Simulation summary

Calculations on hexagonal AgLaBaBr₆ (P6̄) with DFT-r2SCAN yield a clamped-ion dielectric permittivity ε(∞) of 4.12. With G0W0 with spin-orbit coupling, we obtain for orthorhombic HfSiTe₄ (Cmc2₁) a calculated band gap of 0.85 eV. Calculations on tetragonal Re₂MoCs₄O₁₂ (I4̄2d) with DFT-r2SCAN yield a clamped-ion dielectric permittivity ε(∞) of 2.44 and a minimum optical phonon frequency at q = 0 of -14 cm-1. With r2SCAN+rVV10, we obtain for tetragonal LiKTe (P4/nmm) a ρ of 3.27 g/cm3, a formation energy ΔEcp relative to the most competing phases of -69 meV/atom and a cohesive energy of 2.94 eV atom⁻¹. With DFT-r2SCAN, we obtain for tetragonal Al₂MgGe₃ (I4₁/amd) a cell volume per atom of 17.8 Å³/atom. Calculations on monoclinic MgCa₅P₄ (P2₁/m) with r2SCAN+rVV10 yield a cell volume per atom of 24.4 Å³/atom. Calculations on tetragonal CuHfGe₂ (P4/nmm) with DFT-r2SCAN yield a net magnetization of 0.00 Bohr magnetons per atom. Calculations on BiNbS2 (P-6m2) with rev-vdW-DF2 yield a formation energy of -0.91 eV atom⁻¹. Calculations on hexagonal InMg₃Sr₂ (P6₃/mmc) with DFT-r2SCAN yield a formation energy of -0.27 eV atom⁻¹. With PET-OMAD, anharmonic (SCPH) (on a structure that the potential relaxed and DFT didn't), we obtain for tetragonal BaAg₂SiTe₄ (I4̄2m) (temperature: 300) a lowest static phonon frequency in the supercell at 300 K (SCPH, machine-learned potential) of -15 cm-1, a SCPH static frequency of the lowest cell-doubling phonon at 300 K with an MLIP of -7 cm-1 and a degree of anharmonicity σ at 300 K from SCPH with a machine-learning potential of 0.55. With DFT-r2SCAN, we obtain for tetragonal Ta₂Se (P4/nmm) a charge-current spin polarization Pj (majority spin positive) of 0.0 %, a minimum directional plasma frequency of 2.24 eV, a maximum directional plasma frequency ωp,max of 3.00 eV, a ρλ product of 21.1 10⁻¹⁶ Ω m², a resistivity–mean free path product along the most favorable axis of 18.6 10⁻¹⁶ Ω m² and a ρ0λ along the worst transport axis of 29.4 10⁻¹⁶ Ω m². Calculations on rhombohedral Cd₂CuLuSe₄ (R3m) with r2SCAN+rVV10 yield a net magnetization of 0.00 Bohr magnetons per atom.